DFT results

HSE06 gives β-bismuth tetratitanate (+1% (001) biaxial strain) a first-shell Bi bond distance (max.) of 2.457 angstrom and a lattice strain Δd/d0 of the (001) planes of -0.904 %.
HSE06 gives Ba4BiAsO8 (Cmmm) (-0.75% axial strain in the [100] direction) a first-shell Bi bond distance (max.) of 2.306 angstrom and a mean lateral strain ε_lat of 0.238 %.
r²SCAN gives BaCaBi2O4I2 (Amm2) a first-shell Bi bond distance (max.) of 2.242 angstrom.
r2SCAN+D3(BJ) predicts that SrBi2O4 (C2/m) (+1% axial strain in the [001] direction) has a first-shell Bi bond distance (max.) of 2.276 angstrom and a mean lateral strain ε_lat of -0.118 %.
HSE06 gives NaBiHf2O6 (Imm2) a first-shell Bi bond distance (max.) of 2.638 angstrom.
r²SCAN predicts that CoAuBi3 (P21/m) (+2% (001) biaxial strain) has a first-shell Bi bond distance (max.) of 3.068 angstrom and a lattice strain Δd/d0 of the (001) planes of -2.290 %.
r²SCAN gives Bi5SbWO12 (P1) (+1.5% biaxial strain in the (010) plane) a first-shell Bi bond distance (max.) of 2.990 angstrom and a lattice strain Δd/d0 of the (010) planes of -0.918 %.
r²SCAN gives BiNbO4 (Cmc21) (-1% biaxial strain in the (001) plane) a first-shell Bi bond distance (max.) of 2.741 angstrom and a lattice strain Δd/d0 of the (001) planes of 0.819 %.